Calculated properties

unsupported (110) slab of rutile TiO2 (space group P42/mnm) containing 6 cation layers, 2×1 cell, bare, doped with 1 Mg for Ti and 1 O vacancy per 38 Å² cell, dopants in the second cation layer
functional: r²SCAN+rVV10
remark: not checked against measurements
mean change on doping in the bond vectors of cation layer 1 (counted from the face near the dopants): 0.33 Å
mean change on doping in the bond vectors of cation layer 2 (counted from the face near the dopants): 0.30 Å
mean change on doping in the bond vectors of cation layer 3 (counted from the face near the dopants): 0.12 Å
mean change on doping in the bond vectors of cation layer 4 (counted from the face near the dopants): 0.06 Å
mean change on doping in the bond vectors of cation layer 5 (counted from the face near the dopants): 0.03 Å
mean change on doping in the bond vectors of cation layer 6 (counted from the face near the dopants): 0.01 Å

rutile GeO2, cadmium incorporated on the germanium sublattice, charge -2
functional: r²SCAN
Bader charge of O (mean over 6 atoms 2.1 Å from the defect's centre): -1.30 e
Bader charge of Ge (mean over 2 atoms 2.9 Å from the defect's centre): 2.61 e
Bader charge of O (mean over 4 atoms 3.3 Å from the defect's centre): -1.30 e
Bader charge of Ge (mean over 3 atoms 3.4 Å from the defect's centre): 2.58 e

β-Si3N4 (P63/m), Si on N's site next to Ti on Si's site, charge +2, spin 3/2, on the N site with 3 Si at a mean 1.74 Å, about Cs symmetry, nucleus: Si with 4 N at 1.71 to 1.78 Å, 3.09 Å from the atom with the most spin, mean of 2 alike
functional: PBEsol on HSE06 geometries
remark: the ground state is unsure
net spin on the atom (in its Voronoi cell): 0.012 electrons

Cl-terminated m-HfO2(-111) (9.2 Cl nm⁻²), reaction Hf* + 4 Cl* + 3 CF3COOH(g) → Hf vacancy + HfCl(CF3COO)3(g) + 3 HCl(g) at a top Hf atom (originally bonded to 4 O and 3 Cl), 1.31 nm² cell
functional: RPBE//r²SCAN+rVV10
remark: r2SCAN+rVV10 missed its lab check on which materials etch; includes the strain of a crowded layer; may include a rearrangement of the surface
overall reaction energy per atom removed: -1.79 eV

OH-terminated α-cristobalite SiO2(101) with 4.9 single Si-OH groups per nm², band of the O-H stretch of hydrogen-bonded OH bonded to Si (one mode per cell) at the reacting site before the step Hf-O-H* + SiMe3(NMe2) → Hf-O-SiMe3* + HNMe2 (earlier: HfCl4 binds at O-H and loses Cl as HCl, then H2O replaces the grafted group's Cl with OH, releasing HCl (three times)), 1.6 nm² cell
functional: PBEsol
remark: not checked against measurements
infrared intensity (per cell, field normal to the surface): 240 km/mol

reaction SiH3N(CH3)2* → SiH2N(CH3)2* + H* on Si-terminated IrSi(011) (axes b < a < c) precovered with 3.8 N(CH3)2 per nm², 1.57 nm² cell
functional: optB88-vdW//rev-vdW-DF2
remark: the same calculation in rev-vdW-DF2 missed its lab check on clean surfaces' barriers; the layer rearranges into a higher form than its reference, and a lower one may exist; it may split as it lands
activation barrier from the adsorbed reactant: 0.30 eV

SiH2Cl adsorbed on a silicon-terminated NbSi2(10-12) slab precovered with 16.3 fluorine atoms per nm², 1.53 nm² cell
functional: r²SCAN+rVV10//rev-vdW-DF2
remark: the same calculation in rev-vdW-DF2 missed its lab check on clean surfaces; the surface itself rearranges; the layer rearranges into a higher form than its reference, and a lower one may exist; the layer has a lower arrangement that the search missed; may include a further rebuilding of the surface
formation energy (against SiH4(g), HCl(g) and H2(g)): 0.01 eV
change in adsorption energy from the clean surface (positive if weaker): 1.86 eV

diamond (C), complex of a substitutional nitrogen atom and a substitutional arsenic atom, charge +1, spin 1/2, about Cs symmetry, nucleus: As with 1 N at 1.71 Å and 3 C at 1.77 to 1.78 Å, part of the defect, 2.71 Å from the atom with the most spin
functional: PBEsol on HSE06 geometries
remark: the isotropic part lacks core polarization; in a test radical the isotropic part was over 25% off the all-electron value
isotropic ⁷⁵As hyperfine coupling a: -4.35 MHz
axial ⁷⁵As hyperfine coupling b (A∥ = a + 2b): -0.56 MHz

Si(100)-(2×1) with one OH and one H coadsorbed on each dimer in a non-alternating arrangement along the row, C atom (in a molecule with no bond to the surface; bonded to 2 O and C) of intact adsorbed CF3COOH, coverage 0.85 per nm²
functional: PBEsol ΔSCF on r²SCAN+rVV10 geometries
remark: the surface is metastable, as it has a lower form; at best metastable, as a reacted form is lower; less sure, as electrons probably drifted into a level that the hole pulls down; a charge-transfer final state, so the main line may lie higher
core-level C 1s binding energy (from the vacuum level of the adsorbate-free surface, calibrated to one measured line): 292.98 eV

rutile SnO2 (P42/mnm), F on O's site next to N on O's site, charge 0, C2v symmetry, local vibrational mode: the highest of 3
functional: HSE06 at r²SCAN's lattice
remark: its lab check passed, but had no case like this; may lie within the host's longitudinal optical band
harmonic wavenumber: 817 cm-1

HfZrO4 (Pc), Co on Hf's site, polar orthorhombic phase, Hf and Zr in alternate (001) planes, charge -1, spin 2, about C1 symmetry, nucleus: O with 1 Co at 1.86 Å, 1 Hf at 2.19 Å and 1 Zr at 2.23 Å, 1.86 Å from the atom with the most spin
functional: HSE06
net p spin on the atom (in its PAW sphere): 0.225 electrons

freestanding ZrO2 membrane with (101) faces and 6 cation layers, derived from the tetragonal P42/nmc polymorph, indexed on a 3.6 × 3.6 × 5.2 Å cell, with 2 H2O taken up on each face, doped with 2 La for Zr and 1 O vacancy per 45 Å² cell, dopants in the second cation layer
functional: PBEsol on r²SCAN+rVV10 geometries
remark: the same calculation in r2SCAN+rVV10 missed its lab check; includes a lasting rearrangement of the host
segregation energy from the film's middle (negative if favorable): -0.325 eV per La

clean Si0.5Ge0.5(100)-p(2×2) with asymmetric dimers after uptake of 4.9 Cl/nm², removal of one surface atom as GeCl4(g), 1.23 nm² cell
functional: r²SCAN+rVV10
remark: not checked against measurements; an upper bound; one random arrangement of the alloy
removal energy (at the easiest site found, with any ligands taken from the surface): 6.87 eV

one Co atom coadsorbed with 0.25 monolayer of I on Cu(111)
functional: RPBE
remark: the same calculation in r2SCAN+rVV10 missed its lab check on metal adatoms; the added element's arrangement is assumed
adsorption energy from the free atom (negative if bound): -3.026 eV

intermediate local minimum on the PES of the gas-phase insertion AlCl3 + GeH2 → Al(GeH2Cl)Cl2, singlet, with both the old and the new bonds
functional: ωB97X-D3(BJ)
entropy at 298 K and 1 bar relative to the separated reactants: -146.6 J/(mol K)
total Hirshfeld charge on the first reactant's atoms: -0.14 e

amorphous phase of In-Ga-Zn-O with 1:2:1 cation stoichiometry, O atom (bonded to 2 Ga and 1 Zn; 2.60 Å from the defect) at interstitial H (charge -1; as H on metal; nearest metals Ga at 1.5 Å, Zn at 2.3 Å, Ga at 3.1 Å, Ga at 3.2 Å and Ga at 3.2 Å)
functional: r²SCAN
remark: not checked against measurements; a learned potential made the glass; usually not the lowest form at this charge; without the cell's charged background, about 0.2 eV higher per unit of positive charge; with the core hole its sign may differ
initial-state O 1s binding-energy shift (relative to its element's mean in the defect-free film): -0.52 eV
initial-state O 1s binding-energy shift (relative to the same atom without the defect): -0.05 eV

cubic aluminum antimonide AlSb (F-43m, No. 216), recoil event initiated on the aluminum sublattice, bonded to 4 Sb, 144-atom cell at 0 K, kicked about 3° off [100], 53° from pointing at a bonded neighbour, on a line that passes 2.0 Å from the Sb atom 4.7 Å ahead, one trajectory after a recoil of 14.3 eV
functional: r²SCAN molecular dynamics
distance of the struck atom from its site (at 3.35 fs): 0.34 Å
distance of the struck atom from its site (at 5.62 fs): 0.56 Å
distance of the struck atom from its site (at 7.97 fs): 0.78 Å
distance of the struck atom from its site (at 11.68 fs): 1.12 Å
distance of the struck atom from its site (at 17.02 fs): 1.56 Å
distance of the struck atom from its site (at 24.03 fs): 2.12 Å

electrode reaction [Cu(H2PO4)2(H2O)3] + e⁻ = [Cu(H2PO4)2(H2O)]⁻ + 2 H2O in aqueous solution, ligand, in any protonation state: phosphate
functional: r²SCAN-D4/SMD//B3LYP-D4 with 12 explicit outer waters
remark: the method's mean absolute error on like measurements is 0.30 V
standard reduction potential vs SHE: -0.33 V

clean (110) surface of InP, N atom (in C6H18N3Sn; bonded to 2 C and Sn) of reacted Sn(NMe2)4 (split into C6H18N3Sn (on In) and C2H6N (on P)), coverage 0.68 per nm²
functional: HSE06 ΔSCF on r²SCAN+rVV10 geometries
remark: its lab check passed, but had no case like this; other products may be lower
core-level N 1s binding energy (from the vacuum level of the adsorbate-free surface, calibrated to one measured line): 402.18 eV

gas-phase dissociative ionization e⁻ + Te(NH2)(NEt2) → Te(NEt2) + NH2⁺ + 2 e⁻
functional: ωB97M-V//ωB97X-D3(BJ)
remark: not checked against measurements
thermochemical threshold energy at 0 K: 13.30 eV

elementary step Ta(CH3)2* → Ta(CH2)(CH3)* + H* on the N-terminated (10-11) surface of ε-phase TaN
functional: rev-vdW-DF2
remark: this method missed its lab check
activation barrier from the adsorbed reactant: 0.42 eV

amorphous In-Ga-Zn oxide (In:Ga:Zn = 2:1:3), In atom (bonded to 6 O; 3.45 Å from the defect) at interstitial H (charge -1; as H on metal; nearest metals Zn at 1.7 Å, Zn at 1.7 Å, Zn at 2.6 Å, Zn at 2.7 Å and Zn at 3.0 Å)
functional: HSE06 on r²SCAN geometries
remark: such values missed their lab check, which had only other elements; a learned potential made the glass; usually not the lowest form at this charge; includes a lasting rearrangement of the glass
quadrupole coupling C_Q of ¹¹⁵In: -246 MHz

reaction of HfF4 with H2O2 to form Hf(OOH)F3 and HF in the gas phase
functional: r²SCAN-D4//ωB97X-D3(BJ)
remark: the same calculation in ωB97M-V missed its lab check on transition metals' reaction enthalpies
reaction enthalpy at 298 K: 27.1 kJ/mol

interstitial H in amorphous In2O3 (in cells of 150 atoms), mean over samples, Fermi level at the conduction band minimum, against ½H2
functional: HISS
remark: a learned potential made the glass; not checked against measurements
formation energy at the most stable site (charge +1): -1.43 eV
formation energy at the most stable site (charge -1, counting only the hydride at -1): 0.83 eV

amorphous In-Ga-Zn oxide (In:Ga:Zn = 1:4:1), O atom (bonded to 2 In and 2 Ga at 1.87 to 2.21 Å), defect-free, quenched sample 7
functional: r²SCAN
remark: such values missed their lab check; a learned potential made the glass
quadrupole coupling C_Q of ¹⁷O: -2.86 MHz
field-gradient asymmetry η: 0.53

tetragonal ordered AlSb0.5As0.5 (P-4m2, No. 115), bromine incorporated on the arsenic sublattice, an ordered alloy
functional: r²SCAN+rVV10 with HSE06 band edges
remark: spin-orbit coupling matters here, and is left out
transition level above valence band (+2/+1): 1.17 eV
transition level below conduction band (+2/+1): 0.16 eV

corundum (Al2O3), complex of an oxygen vacancy and gallium incorporated on the aluminum sublattice, charge +1, spin 1/2, about C1 symmetry, nucleus: O with 3 Al at 1.85 to 1.98 Å and 1 Ga at 2.03 Å, 2.03 Å from the atom with the most spin
functional: HSE06
remark: this charge is never the stable one
isotropic ¹⁷O hyperfine coupling a: -23.2 MHz
axial ¹⁷O hyperfine coupling b (A∥ = a + 2b): -7.54 MHz
quadrupole coupling eQVzz/h of ¹⁷O: 1.99 MHz
field-gradient asymmetry η: 0.57
net spin on the atom (in its Voronoi cell): 0.048 electrons
net s spin on the atom (in its PAW sphere): 0.003 electrons

O dangling bond (backed by two Al) with F in place of the O near the interface of amorphous Al2O3 on monolayer MoS2, 2.1 Å into the amorphous Al2O3 from interface 2
functional: HSE06+D3(BJ)
remark: one site in one model; not checked against measurements
passivation reaction energy (negative if exothermic) exchanging atoms with F2 molecules and O2 molecules (Fermi level at mid-gap of monolayer MoS2): -3.05 eV

m-phase Hf0.5Zr0.5O2 (P21/c) containing zinc at 6.25% and tungsten at 6.25% of all cations, stress-free, one quasi-random Hf14Zr14Zn2W2O64 cell
functional: r²SCAN+rVV10
effective coordination number of Zn: 4.8
mean bond length of Zn: 2.066 Å
effective coordination number of Hf: 6.7
mean bond length of Hf: 2.123 Å
effective coordination number of Zr: 6.6
mean bond length of Zr: 2.134 Å

amorphous phase of In-Ga-Zn-O with 3:2:1 cation stoichiometry, nearest metal to an H on metal at an O vacancy holding two H (charge +2)
functional: r²SCAN
remark: such values missed their lab check; a learned potential made the glass
size of the quadrupole coupling C_Q of ⁷¹Ga (mean over 4 sites where that is Ga): 22.0 MHz
size of the quadrupole coupling C_Q of ⁷¹Ga (lowest of 4 sites where that is Ga): 16.5 MHz
size of the quadrupole coupling C_Q of ⁷¹Ga (highest of 4 sites where that is Ga): 33.5 MHz
scatter (1σ) of the size of the quadrupole coupling C_Q of ⁷¹Ga (over 4 sites where that is Ga): 7.8 MHz

V_O+H+F near the interface of amorphous Al2O3 on amorphous InGaZnO4, 5.1 Å into the amorphous Al2O3 from interface 1
functional: TASK
remark: one site in one model; shallow levels aren't counted
stable charge across the gap of amorphous InGaZnO4: 2 e

polar orthorhombic HfO2 (space group 29) with cation-site Sc at 12.5% and compensating O vacancies on 3.12% of the O sublattice, (111) film at 0% biaxial strain, one quasi-random Hf28Sc4O62 cell, uniform polarization reversal with oxygen crossing the cation planes, through Pbcm
functional: r²SCAN+rVV10
mean travel of the anions relative to the cations: 0.743 Å
effective charge of an anion over its travel: -2.02 e